r2SCAN meta-GGA run on zinc blende AlN with Gd on 4.17% of the cation sites, stress-free, one quasi-random Al46Gd2N48 cell (remark: not checked against measurements) finished: energy relative to the wurtzite phase = 54.8 meV per formula unit
RPBE//rev-vdW-DF2 run on MoO2(HCl)(NH2)/β-Mo2N(001) (mixed Mo/N termination) (remark: the same calculation in rev-vdW-DF2 missed its lab check; a bond is so stretched that an adsorbate may be little more than its pieces; some starts fell apart, so it may be short-lived) finished: reaction energy of formation from solid molybdenum and the gases HCl, NH3, H2O and H2 = -1.92 eV
HISS run on Cl_O in amorphous In-Ga-Zn-O (In:Ga:Zn = 1:2:1), O site, originally CN = 3 with r(O–Ga) = 1.84, 1.87 Å and r(O–Zn) = 2.33 Å (remark: a learned potential made the glass; not checked against measurements; one site in one model) finished: reaction energy for filling the oxygen vacancy with ½Cl2 (charge state 0 → +1, Fermi level at the CBM, negative if favorable) = -2.03 eV, reaction energy for filling the oxygen vacancy with ½Cl2 (charge state +2 → +1, Fermi level at the CBM, negative if favorable) = -2.96 eV
PBE0-D3(BJ)//ωB97X-D3(BJ) run on the gas-phase dissociation AlH2Cl → AlH2 + Cl (remark: not checked against measurements) finished: D_0 = 5.00 eV
r²SCAN+rVV10 run on amorphous La2Si2O7, reaction La-O + HF → La-F + H-O of one molecule with one La-O bond, at one 2.36 Å bond picked for a low transition state and for a low product, with the attacked La bonded to 7 O, and the leaving O to 3 La at angles of 109° and 110° to the bond (remark: a learned potential made the glass) finished: calculated Γ-point band gap of the cell before the molecule is introduced = 4.51 eV
HSE06-D3(BJ)//r²SCAN+rVV10 run on amorphous Al2O3 with 7.2 OH per nm², carrying the product of Mo(C6H6)2 → Mo(C6H6)* + C6H6, reaction Mo(C6H6)* + H2 → MoH(C6H6)* + H* (with that H on an atom that held the fragment), 1.11 nm² cell (remark: not checked against measurements; a lower path may exist; one patch of a glass that a learned potential made; the precursor's own reaction is doubtful; the saddle may be that of another motion; the slab has a lower form) finished: activation barrier from the adsorbed state = 2.15 eV, saddle-point energy relative to the isolated reactants = 1.75 eV
ωB97M-V//ωB97X-D3(BJ) run on gaseous Ir(iPr-amd)(CO), name: carbonyl(N,N'-diisopropylacetamidinato)iridium finished: weight of Ir-centered 5d orbitals in the relaxed anion's excess-electron orbital = 92 %, weight of N-centered 2p orbitals in the relaxed anion's excess-electron orbital = 5 %, √⟨r²⟩ of the excess-electron orbital at the anion's equilibrium structure = 1.3 Å
HSE06 on r²SCAN geometries run on amorphous In-Ga oxide (In:Ga = 1:1), In atom (bonded to 5 O; 3.20 Å from the defect) at interstitial H (charge -1; as H on metal; nearest metals Ga at 1.6 Å, Ga at 2.0 Å, Ga at 2.8 Å, In at 3.2 Å and In at 3.2 Å) (remark: such values missed their lab check, which had only other elements; a learned potential made the glass; usually not the lowest form at this charge) finished: ¹¹⁵In quadrupole coupling C_Q (eQV_zz/h) = -268 MHz